RPBE + defect scattering theory predicts that the (V_Al + C_i) complex in zirconium trialuminide (I4/mmm) (vacancy on the 4e Al site, in a hole beside the vacant site, D023 structure) (remark: not checked against measurements) has a Δρ0,avg/c in the dilute limit of 23.4 μΩ cm per at.%.
LAK + defect scattering theory predicts that a single additional Ga atom in cobalt disilicide (Fm-3m) (on a Co site, having kicked out the Co atom) (remark: not checked against measurements; less reliable, as a host atom has left its site; probably only metastable against splitting into two defects) has a residual resistivity per atomic percent in the dilute limit of 14.8 μΩ cm per at.%.
RPBE + defect scattering theory predicts that a single additional Pt atom in nickel disilicide (Fm-3m) (on a Ni site, having kicked out the Ni atom) (remark: not checked against measurements; the real crystal may never be dilute in its defects; less reliable, as a host atom has left its site) has a residual resistivity per atomic percent in the dilute limit of 14.0 μΩ cm per at.%.
PBEsol + defect scattering theory predicts that the (V_Ru + N_i) complex in Ru2Si (ruthenium silicide) (Pnma) (4c-site Ru vacancy, first neighbor Si at 2.45 Å) (remark: not checked against measurements) has a Δρ0,avg/c in the dilute limit of 50.1 μΩ cm per at.%.
PBEsol + defect scattering theory predicts that C at a vacancy of Au near Au on Al's site in AuAl (P21/m) (replacing one 2e Al atom whose nearest neighbor is Au at 2.61 Å, cell with β = 92°) (remark: not checked against measurements; may depend on the cell's size) has a Δρ0,avg/c in the dilute limit of 33.8 μΩ cm per at.%.
RPBE + defect scattering theory gives the (v_Al + C_i) complex in vanadium trialuminide (I4/mmm) (D022-type structure, Al vacancy at 4d) (remark: not checked against measurements; only the initial slope, as a whole at.% may add far less) a Δρ0,avg/c in the dilute limit of 95.9 μΩ cm per at.%.
RPBE + defect scattering theory predicts that the (V_Cu + H_i) complex in CuAl intermetallic (C2/m) (V_Cu on Wyckoff 4i with nearest neighbor Al at 2.38 Å, β = 125°) (remark: not checked against measurements) has a Δρ0,avg/c in the dilute limit of 5.80 μΩ cm per at.%.
r2SCAN + defect scattering theory gives a single additional C atom in platinum dialuminide (Fm-3m) (on a Pt site, having kicked out the Pt atom) (remark: not checked against measurements; less reliable, as a host atom has left its site; another form has nearly the same energy) a residual resistivity per atomic percent in the dilute limit of 17.6 μΩ cm per at.%.
LAK + defect scattering theory predicts that the (V_Al + N_i) complex in Al2Ti intermetallic (Cmmm) (vacant Al 2b position, lattice parameter a < b) (remark: not checked against measurements) has a Δρ0,avg/c in the dilute limit of 22.7 μΩ cm per at.%.
RPBE + defect scattering theory gives the (V_Al + C_i) complex in Al2La intermetallic (Fd-3m) (remark: not checked against measurements; probably only metastable against splitting into two defects) a residual resistivity per atomic percent in the dilute limit of 45.6 μΩ cm per at.%.
r2SCAN + defect scattering theory gives the (V_Y + N_i) complex in yttrium monosilicide (Cmcm) (in a hole beside the vacant site) (remark: not checked against measurements; probably only metastable against splitting into two defects) a Δρ0,avg/c in the dilute limit of 81.5 μΩ cm per at.%, a specific residual resistivity along the a axis (dilute limit) of 144 μΩ cm per at.%, a b-axis residual resistivity per atomic percent in the dilute limit of 80.9 μΩ cm per at.% and a c-axis residual resistivity per atomic percent in the dilute limit of 19.9 μΩ cm per at.%.
LAK + defect scattering theory gives O at a vacancy of Cu near Cu on Al's site in Cu2Al3 intermetallic (P-3m1) (replacing a single Al atom at Wyckoff position 2d) (remark: not checked against measurements) a Δρ0,avg/c in the dilute limit of 32.8 μΩ cm per at.%.
RPBE + defect scattering theory gives the (V_Li + N_i) complex in lithium aluminide (Fd-3m) (in a hole beside the vacant site) (remark: not checked against measurements; less reliable, as a host atom has left its site) a residual resistivity per atomic percent in the dilute limit of 47.5 μΩ cm per at.%.